Computed values

Crystal  Space group  System  Functional  Remark  Result
bare Ru(0001) surface  -  reaction [C5H7O2]* + Ru(cymene)(chd) → [C5H7O2]Ru(cymene)* + chd (Ru(cymene)(chd) = (1,3-cyclohexadiene)(p-cymene)ruthenium) at a full inhibitor layer of acetylacetone (enol) (bound by Hacac → C5H7O2* + ½ H2; 2.5 per nm²), less one molecule per cell,, 1.57 nm² supercell, gas pressure 10 Pa  transition-state theory on rev-vdW-DF2//r2SCAN+rVV10  not checked against measurements; from a constrained structure, not a true saddle; the true top may be higher; with estimated vibrations  log10 of the rate constant of the reaction from the adsorbed state in s⁻¹ (250 °C) 1.8
MoSi2  I4/mmm  C11b structure, under a constant hydrostatic tension of 2 GPa, in shear on (110) along [1-11], other stresses relaxed, stress and strain counted from the hydrostatic state  r2SCAN  -  volume change (at 1.4% shear strain) 0.0 %; volume change (at 3.5% shear strain) 0.1 %; volume change (at 7% shear strain) 0.3 %; volume change (at 10.5% shear strain) 0.7 %; volume change (at 14% shear strain) 1.2 %; volume change (at 17.5% shear strain) 1.9 %
aqueous [CoF2(H2O)4]⁺/[CoF2(H2O)4] redox couple  -  -  r2SCAN-D4/SMD//B3LYP-D4 with 12 explicit outer waters  the method's mean absolute error on like measurements is 0.30 V  standard reduction potential vs SHE 1.01 V
cubic boron nitride  F-43m  B_i defect, charge 0, spin 1/2, about C2v symmetry, nucleus: B with 1 N at 1.28 Å and 2 B at 1.55 Å, part of the defect, 1.28 Å from the atom with the most spin  HSE06  in a test radical the isotropic part was over 25% off the all-electron value  isotropic ¹¹B hyperfine coupling a -47.3 MHz; axial ¹¹B hyperfine coupling b (A∥ = a + 2b) 17.2 MHz
pristine RuAl(110)  -  surface Ru atom (bonded to 6 Al and 4 Ru, and to Cl of the adsorbate; 0.1 Å above the adsorbate-free surface's top heavy atom; one of 2 alike) beside reacted AlCl3 (split into AlCl2 (on Ru) and Cl (on Al and Ru)), adsorbed at an areal density of 1.00/nm²  PBEsol ΔSCF on r2SCAN+rVV10 geometries  its lab check passed, but had no case like this; other products may be lower  core-level Ru 3d5/2 binding-energy shift (relative to the substrate's own line) -0.03 eV
intermediate minimum on the potential energy surface for the gas-phase ligand exchange NbF5 + TiCl4 → NbClF4 + TiCl3F  -  singlet, both breaking and forming bonds present  ωB97X-D3(BJ)  -  entropy at 298 K and 1 bar relative to the separated reactants -154.9 J/(mol K); total Hirshfeld charge on the first reactant's atoms -0.03 e
the reaction SiH2Br* → SiHBr* + H* on Si-terminated tetragonal WSi2(112)  -  -  harmonic transition-state theory on r2SCAN+rVV10//rev-vdW-DF2  the same calculation in rev-vdW-DF2 missed its lab check on barriers; the surface itself rearranges  log10 of the forward rate constant in s⁻¹ (200 °C) 6.4; log10 of the forward rate constant in s⁻¹ (300 °C) 7.4; log10 of the forward rate constant in s⁻¹ (400 °C) 8.1; log10 of the backward rate constant in s⁻¹ (300 °C, per site at unit coverages) 3.1
near-interface oxygen vacancy in a-Al2O3/a-InGaZn4O7  -  d = 1.9 Å from interface 1 into a-Al2O3, local coordination 4 × Al  HSE06  one site in one model  net spin moment (charge state 0) 0.00 μB; shortest distance across the vacancy, Al-Al (charge state 0) 2.51 Å
hydrogen-covered Si(001)-(2×1) surface, apart from the reaction site, with one germanium atom directly underneath that site  -  reaction SiHCl3(g) → SiHCl2* + Cl* (dissociative adsorption) at the two atoms of one dimer (bare Si and bare Si), 2.36 nm² simulation cell  ωB97M-V//r2SCAN+rVV10  r2SCAN+rVV10 missed its lab check on barriers  activation barrier (from the adsorbed state) 0.19 eV; transition-state energy (relative to the separated reactants) -0.26 eV; reverse barrier 2.30 eV; overall barrier (largest rise from any state to a later one) 0.19 eV
corundum-type gallia  -  Cu_i defect  r2SCAN with HSE06 band edges  a further charge may be stable; a lower state may be missing  highest stable charge 3 e; lowest stable charge 0.00 e
elementary step Co(CO)3(NO)* + * → Co(CO)3* + NO* on Si-terminated CoSi2(111)  -  -  r2SCAN+rVV10//rev-vdW-DF2  this method puts whole depositions too far uphill  reaction energy (each species adsorbed separately) -1.46 eV
the gas-phase dissociation GeCl(OMe) → GeCl + OCH3  -  -  r2SCAN-D4//ωB97X-D3(BJ)  not checked against measurements  bond dissociation energy at 0 K 3.77 eV
hexagonal SiC (4H, P6₃mc) with 3.0×10²¹ In atoms/cm³ occupying 6.25% of the C positions  -  charge-neutral periodic doping, hexagonal site bonded to 4 silicon atoms, cell fixed to the undoped r2SCAN lattice, dopant site symmetry 3m, no spin-orbit interaction  LAK on r2SCAN geometries  not checked against measurements; another form is close in energy, and other methods may prefer it  calculated mean energy of the lowest minority-spin impurity band in the gap (above the valence band edge) 0.45 eV; calculated bottom of the lowest minority-spin impurity band in the gap (above the valence band edge) 0.04 eV; calculated top of the lowest minority-spin impurity band in the gap (above the valence band edge) 0.80 eV; filling of the lowest minority-spin impurity band in the gap 100 %; share on In of the lowest minority-spin impurity band in the gap 19 %; share on In's neighbors of the lowest minority-spin impurity band in the gap 29 %
OH-terminated SiO2(101) (α-cristobalite, single silanols, 4.9 OH nm⁻²)  -  etch step (*O)3Hf(OH) + HF(g) → (*O)3HfF + H2O(g) (HF replacing OH; Hf in place of the reacting Si atom), lateral cell size: 1.63 nm²  r2SCAN+rVV10  this method missed its lab check on barriers; a barrierless path may exist; a higher saddle may lie on the way; the saddle covers only a later part of the step  activation barrier (from the start of the path) 0.47 eV; transition-state energy (relative to the separated reactants) -1.17 eV; overall barrier (largest rise from any state to a later one, desorption included) 1.16 eV
gaseous In(CH3O)F2  -  -  ωB97X-D3(BJ)  -  dipole moment 2.43 D
AlCpCl2 adsorbed on Al/Ir-terminated IrAl(110)  -  -  rev-vdW-DF2  -  zero-point energy change on adsorption -0.01 eV; net Bader charge on the adsorbate -0.28 e; work function change on adsorption (one adsorbate per 1.02 nm²) -0.14 eV; highest harmonic wavenumber of the adsorbate 3073 cm-1
2×1-reconstructed Si(100) with both atoms of each dimer terminated by one H apiece  -  reaction Si-H* + Mo(MeCp)(CO)2(NO) → Si-Mo(CO)2(NO)* + MeCpH (Mo(MeCp)(CO)2(NO) = dicarbonyl(methylcyclopentadienyl)(nitrosyl)molybdenum), 1.18 nm² periodic slab model  rev-vdW-DF2//r2SCAN+rVV10  not checked against measurements  reaction energy (from the separated reactants to the adsorbed products) 0.87 eV; reaction energy (from the separated reactants to the separated products) 1.61 eV; desorption energy of the gaseous product 0.74 eV
monoclinic HfO2  P21/c  interstitial H, net spin 1 μB at charge 0 and 0 μB at charge -1  DD-r2SCAN  one charge is never the lowest (negative U); the host also self-traps holes; such barriers missed their lab check, and real ones can be far lower  classical capture barrier from the configuration-coordinate curves (hole capture at charge -1) 0.59 eV; Marcus capture barrier (hole capture at charge -1) 0.21 eV
dissociation of H from adsorbed BH2OC(CH3)(CHC(CH3)(O)), leaving BHOC(CH3)(CHC(CH3)(O))* with H* also adsorbed, at Co(0001)  -  -  optB88-vdW//rev-vdW-DF2  not checked against measurements  reaction energy (each species adsorbed separately) -0.25 eV
a-Si:H with 10 at.% H (H12Si108 model)  -  reaction Si-Si + HF → Si-F + H-Si of one molecule with one Si-Si bond, one typical bond, r = 2.36 Å, CN = 4 for the attacked Si and 4 for the leaving Si, all neighbors Si, leaving-atom angles to the bond 88°/102°/111°  transition-state theory on r2SCAN+rVV10  not checked against measurements; a learned potential made the glass; the highest of 2 saddles; no tunnelling or back reaction  log10 of the prefactor in s⁻¹ (including the zero-point term, 25 °C) 15.1; log10 of the rate constant in s⁻¹ (once the molecule is beside the bond, 400 °C) 6.5; log10 of the prefactor in s⁻¹ (including the zero-point term, 400 °C) 14.0; log10 of the rate constant in s⁻¹ (once the molecule is beside the bond, 900 °C) 9.4; log10 of the prefactor in s⁻¹ (including the zero-point term, 900 °C) 13.7
isolated Bi adatom on Cu(111)  -  -  PBEsol  the same calculation in r2SCAN+rVV10 missed its lab check on metal adatoms  adsorption energy from the free atom (negative if bound) -3.263 eV
an isolated pair of neutral Cr and Co atoms  -  lowest electronic state found, head-on collision, by centre-of-mass energy  scalar-relativistic Hartree-Fock  not checked against measurements  distance of closest approach (at 3000 eV) 0.3548 Å
one Ru atom on free-standing monolayer 1H-MoTe2 with one Mo vacancy  -  -  r2SCAN+rVV10  this method missed its lab check  binding energy (at its deepest site, against the free atom, positive if bound) 9.40 eV; energy relative to bulk Ru (at its deepest site) -2.73 eV; energy relative to an adatom on the pristine sheet (at its deepest site) -6.70 eV
FeB-type YPt  Pnma  r2SCAN structure, axes b < c < a  r2SCAN  -  mean Fermi velocity 4.97 ×10⁵ m/s